First-principles data

compound, case, functional, work function Φ [eV]
CuBi, "Ge substituting for Bi (11-fold site) in a sheet, 1 in 16", HSE, 4.02